Simulation summary

Task: estimate the PBEsol at r²SCAN's lattice result for Na at the Zn position in B4 ZnO (C3v-symmetric defect, net charge -1).
Answer: average Na–O bond length over 4 bonds to the defect Na 2.186 Å